Computed values

According to DD-PBE0 on HSE06 geometries, C on O's site in wurtzite ZnO [P63mc] (charge 0, spin 1, about C1 symmetry, nucleus: Zn with 3 O at 1.96 to 1.98 Å and 1 C at 2.05 Å, 2.05 Å from the atom with the most spin) has a quadrupole coupling eQVzz/h of ⁶⁷Zn of -9.37 MHz and a net spin on the atom (in its Voronoi cell) of 0.096 electrons.